With PET-OMat-S (machine-learned potential), we obtain for tetragonal MgGa2Se4 (space group P-42m, tetragonal) (remark: without LO-TO splitting) a maximum zone-center phonon frequency (no LO-TO splitting) of 284 cm^-1.
Calculations on CsCl-type TiRu (-0.75% uniaxial strain along [111]) with r²SCAN yield a near-Fermi-level density of states (DOS, window half-width ≈ 0.2 eV) of 0.222 states/eV per atom, an average Fermi velocity of 7.474 10⁵ m/s, a total energy per atom referenced to zero strain of 0.759 meV per atom and an axial stress under uniaxial loading (tensile positive) of -1.882 GPa.